DFT results

Q: What does r²SCAN+rVV10 give for SiAs2S5 [C2, #5]?
A: The cell volume per atom is 28.6 Å3/atom.

Task: estimate the DFT-HSE06 result for LuIrTeO6 [P312, #149].
Answer: magnetic moment 0.00 Bohr magnetons per atom

Task: estimate the r²SCAN+U result for SrFe2F6 [Fddd, #70].
Answer: magnetic moment 0.89 Bohr magnetons per atom

Q: What does r²SCAN+rVV10 give for Mg2RuH4 [Cmcm, #63]?
A: The magnetic moment is 0.00 Bohr magnetons per atom.